DFT results

Crystal & Space group & System & Method & low-frequency dielectric constant \\
\hline
tetragonal strontium thioaluminate & I422, No. 97 & +1.6% biaxial strain in the (110) plane, other dimensions held & DFT-r2SCAN & 9.4 \\
monoclinic potassium silver magnesium sulfide (KAgMgS$_2$) & P2/c, No. 13 & - & DFT-r2SCAN & 11.0 \\
Cu3PS4 & Pmn21 & - & DFT-r2SCAN & 9.9 \\
monoclinic magnesium cadmium sulfide (Mg$_2$CdS$_3$) & Cc, No. 9 & on the lattice of Mg2ZnS3 & DFT-PBEsol & 6.9 \\